Computed values

Hf3NbC4 (R-3m); r2SCAN meta-GGA; permittivity at 633 nm (ε1): 7.6; permittivity at 633 nm (ε2): 12